{"compound": "CaAuAs", "space_group": "P-6m2", "system": "(11-20) surface, 6.5 Å film", "method": "HSE12s", "computed E_g [eV]": 0.0}
{"compound": "MgHgS2", "system": "(010) film, about 9 Å thick (on the ordered crystal's own axes)", "method": "LDA", "computed E_g [eV]": 1.5}
{"compound": "Sr2SbAsO6", "space_group": "No. 12", "method": "r2SCAN", "remark": "doubtful", "harmonic mean of the directional hole effective masses [m_0]": 0.765}
{"compound": "LiBaBi", "space_group": "No. 194", "method": "SevenNet-0 (machine-learned potential)", "elastic constant C44 [GPa]": 13.42, "Hill-averaged Poisson ratio": 0.296, "longitudinal sound velocity v_l (polycrystalline) [km/s]": 2.990, "speed of sound (shear waves, polycrystal) [km/s]": 1.608, "Debye temperature (elastic) [K]": 165.4}
{"compound": "Ba2PN3", "space_group": "No. 2", "system": "(001)-oriented surface, 12.5 Å thick", "method": "HSE06", "E_vac − E_CBM [eV]": 0.9}
{"compound": "BaMoWO6", "space_group": "No. 149", "method": "LDA", "remark": "doubtful: it includes the strain energy of another functional's geometry", "enthalpy of formation [eV/atom]": -2.5}
{"compound": "MgYNi2Ga2", "space_group": "P-3m1", "method": "SevenNet-l3i5 (machine-learned potential)", "enthalpy of formation [eV/atom]": -0.5}
{"compound": "LaNiPt3Ga6", "space_group": "No. 187", "method": "SevenNet-0 (machine-learned potential)", "volume per atom [Å^3/atom]": 17}
{"compound": "HfNi4Al3", "space_group": "No. 123", "system": "neutral Al-on-Hf antisite defect (AlHf), calculated in a cell of 32 atoms", "method": "r2SCAN", "average outward relaxation of the first-neighbor shell around the defect [Å]": -0.060, "maximum host-atom displacement Δr_max [Å]": 0.063}
{"compound": "Ru2CuAl6", "space_group": "No. 12", "system": "(100)-oriented surface, 8.4 Å thick", "method": "r2SCAN", "nearest-neighbor distance averaged over all atoms [Å]": 2.552, "slab thickness d between the centres of the outermost atoms [Å]": 6.966, "minimum interatomic distance [Å]": 2.486}
{"compound": "Hf4Zr3N7", "space_group": "No. 12", "system": "neutral Zr-on-Hf antisite defect (ZrHf) (site 2 of 2), pure-element reservoirs, 42-atom supercell", "method": "HSE06", "remark": "doubtful: it includes the strain energy of another functional's geometry", "E_form [eV]": -0.1}
{"compound": "ordered Ge0.75Si0.25C", "space_group": "No. 8", "system": "(010)-oriented surface, 6.5 Å thick", "method": "r2SCAN", "remark": "doubtful: it includes the strain energy of another functional's geometry", "γ_surf [J m⁻²]": 0.9}
{"compound": "BiSbSSe2", "space_group": "Pm", "method": "vdW-DF-cx", "excess enthalpy over a mechanical mixture of R3m Sb2SSe2 and R3m Bi2SSe2 [meV per atom]": 1.089}
{"compound": "LiFeHfTiO6", "space_group": "No. 146", "method": "HSE06", "magnetic moment per atom [μ_B/atom]": 0.5}
{"compound": "Co5Si3", "space_group": "No. 193", "system": "Cu replacing Co (CuCo) (8-fold site), 1 in every 20 substituted", "method": "HSE06", "remark": "doubtful: the cells may be in different spin or electronic states, so their differences needn't come from the stated change", "DOS within ~0.4 eV of E_F [states/eV per atom]": 0.153, "electron spin polarization in an energy window around E_F [%]": 15.74, "total spin magnetic moment of the cell [μ_B]": 18.05, "largest local magnetic moment (spin contribution) [μ_B]": 1.487}
{"compound": "spinel manganese dioxide", "system": "(001)-oriented surface, 6.0 Å thick", "method": "PET-OMat-S (machine-learned potential)", "remark": "not the ground state", "γ_surf [J m⁻²]": 1.0}
{"compound": "AgCuAl2S4", "space_group": "I-42m", "system": "(100) surface, 5.3 Å film", "method": "r2SCAN", "γ_surf [J m⁻²]": 1.2}
{"compound": "EuGa", "space_group": "C2/m", "system": "(001) surface, 15.7 Å film", "method": "PBEsol", "magnetic moment per atom [μ_B/atom]": 3.5}
{"compound": "MgCoAs", "space_group": "Pnma", "system": "(110) surface, 5.0 Å film", "method": "r²SCAN+rVV10", "magnetic moment per atom [μ_B/atom]": 0.5}
{"compound": "Pb3CdSnS5", "space_group": "R3m", "method": "PBEsol", "remark": "without LO-TO splitting", "top zone-centre optical mode [cm^-1]": 242}
{"compound": "V2MoGe6", "space_group": "No. 21", "system": "(001)-oriented surface, 19.7 Å thick", "method": "HSE12s", "DOS within ~0.2 eV of E_F [states/eV per atom]": 0.197, "electron spin polarization in an energy window around E_F [%]": -66.81, "largest local magnetic moment (spin contribution) [μ_B]": 2.486}
{"compound": "ordered W0.5Mo0.5", "system": "thin (111)-oriented layer, ~7 Å thick", "method": "HISS", "computed E_g [eV]": 0.0}
{"compound": "BaCa3La2N4", "space_group": "No. 6", "method": "r²SCAN+D3(BJ)", "DOS within ~0.4 eV of E_F [states/eV per atom]": 0.218, "excess enthalpy over a mechanical mixture of R-3m Ca2LaN2 and R-3m Ba2LaN2 [meV per atom]": 11.91}
{"compound": "Cu2BiO4", "space_group": "No. 15", "system": "Pb replacing Bi (PbBi), 1 in every 4 substituted", "method": "PBEsol", "remark": "doubtful: two programs disagree under PBEsol", "total spin magnetic moment of the cell [μ_B]": 0.000}